A neutral As vacancy (6-fold site) in ScRh6As4 [P-6m2] (33-atom cell) was studied in DFT-PBEsol (remark: doubtful: the average over energy may be far from the value at the Fermi level itself, and can even change the other way), where its DOS within ~0.4 eV of E_F equals 0.504 states/eV per atom.

TaHfN2 [P-3m1, trigonal] was studied in DFT-HSE06, where its DOS within ~0.4 eV of E_F equals 0.336 states/eV per atom.

GaIrV6 [Pm-3, cubic] was studied in r2SCAN+rVV10, where its DOS within ~0.4 eV of E_F equals 0.884 states/eV per atom.

Neutral V_Cu in CuSr2Ba2 [P4/mmm, tetragonal] (30 atoms/cell) was studied in DFT-r2SCAN, where its DOS within ~0.4 eV of E_F equals 1.124 states/eV per atom.

Within OFR2, Co2YB2C [I4/mmm, tetragonal] is found to have a DOS within ~0.4 eV of E_F of 0.824 states/eV per atom.

Within AM05, Al4CuNiCo2 [P4mm, tetragonal] is found to have a DOS within ~0.4 eV of E_F of 0.416 states/eV per atom and a maximum site-projected spin moment of 0.037 μB.

Pb_Ga (site 2 of 3) in Ga4Zn3PdSr2 [C222, orthorhombic] (1 in every 12 substituted) was studied in DFT-PBEsol, where its DOS within ~0.4 eV of E_F equals 0.427 states/eV per atom.

Within GFN1-xTB (tight binding), neutral V_Ge (site 5 of 10) in Ge10Si5C [P1, triclinic] (32 atoms/cell) is found to have a DOS within ~0.4 eV of E_F of 0.280 states/eV per atom.

Within PBEsol+SOC, W2VMoSe8 [P2, monoclinic] is found to have a DOS within ~0.4 eV of E_F of 0.396 states/eV per atom.

Ag_Ru (next to 6 Co and 6 Ru) in CoRu [R-3m, rhombohedral] (Ag doping level: 25%) was studied in r2SCAN+rVV10, where its DOS within ~0.4 eV of E_F equals 0.967 states/eV per atom, its spin polarisation near the Fermi level equals -29.10 %, its cell spin magnetic moment equals 9.077 μB and its maximum site-projected spin moment equals 2.057 μB.

Within DFT-HSE06, Ti3V3Pt2 [R32] is found to have a DOS within ~0.4 eV of E_F of 0.488 states/eV per atom, a shear modulus (VRH average) of 112.4 GPa, a polycrystalline Young's modulus (Hill) of 286.5 GPa, an ω_max(Γ) of the simulation cell of 357.6 1/cm, a ΔH_mix relative to Ti3Pt (Pm-3n) and V3Pt (Pm-3n) of -39.51 meV/atom and a Voigt-Reuss-Hill Poisson ratio ν_VRH of 0.274.

Within DFT-r2SCAN, hcp Ni [P63/mmc, hexagonal] is found to have a DOS within ~0.4 eV of E_F of 1.404 states/eV per atom, a spin polarisation near the Fermi level of -78.31 % and a maximum site-projected spin moment of 0.719 μB. In experiments on Ni (fcc, Fm-3m), the ordered moment is 0.6 μB (for Ni, 0 K, neutron diffraction).

Within BEEF-vdW, GdPd2SiGe [Cmcm] is found to have a DOS within ~0.4 eV of E_F of 0.684 states/eV per atom, a spin polarisation near the Fermi level of -28.73 % and a maximum site-projected spin moment of 6.768 μB.

Within DFT-PBEsol, Pt3LaSb [I4mm, tetragonal] is found to have a DOS within ~0.4 eV of E_F of 0.495 states/eV per atom.

Within WC, In_Ta in CuAl2-type NiTa2 [I4/mcm, tetragonal] (1 in every 16 substituted) is found to have a DOS within ~0.4 eV of E_F of 0.906 states/eV per atom.

Cl_O (next to 2 Cu) in CuSr2O3 [Immm, orthorhombic] (1 in every 15 substituted) was studied in DFT-r2SCAN, where its DOS within ~0.4 eV of E_F equals 0.156 states/eV per atom.

Within DFT-PBEsol, Ga2PdY [Cmcm, orthorhombic] is found to have a DOS within ~0.4 eV of E_F of 0.425 states/eV per atom.

Ga2Ca2Sr [I4/mmm, tetragonal] was studied in DFT-r2SCAN, where its DOS within ~0.4 eV of E_F equals 0.758 states/eV per atom.

O_N (site 3 of 4) in W5Ti2C3N4 [P3m1, trigonal] (O doping level: 8.33%) was studied in optB88-vdW, where its DOS within ~0.4 eV of E_F equals 0.380 states/eV per atom.

Ni23AsSi8 [P4/mmm, tetragonal] was studied in DFT-PBEsol, where its DOS within ~0.4 eV of E_F equals 0.579 states/eV per atom.

Within DFT (LDA), neutral V_F (4-fold site) in CdNaK2F6 [I4/m, tetragonal] (30 atoms/cell) (remark: doubtful: the average over energy may be far from the value at the Fermi level itself, and can even change the other way) is found to have a DOS within ~0.4 eV of E_F of 0.513 states/eV per atom.

Within HISS, Cr substituting for W (site 3 of 3) in Ta6W5Al [C2/m] (1 in 10) is found to have a DOS within ~0.4 eV of E_F of 0.586 states/eV per atom.

Within r2SCAN+rVV10, Ru_Fe in Co2FeScSb2 [Pmn21, orthorhombic] (1 in every 4 substituted) is found to have a DOS within ~0.4 eV of E_F of 0.414 states/eV per atom, a spin polarisation near the Fermi level of 43.43 %, a cell spin magnetic moment of 12.01 μB and a maximum site-projected spin moment of 3.189 μB.

Within DFT-HSE06, Cu_Mn in MnMoV2 [P4/mmm, tetragonal] (1 in every 8 substituted) is found to have a DOS within ~0.4 eV of E_F of 0.483 states/eV per atom.